Computed values

At the r2SCAN level, a (10-10) slab of titanium niobium gallium carbide (Ti2Nb2GaC3) (P63/mmc) shows a vacuum work function of 3.73 eV.

At the r2SCAN level, the (105) surface of MnCo5Al4 (P4/mmm) shows a vacuum work function of 4.60 eV.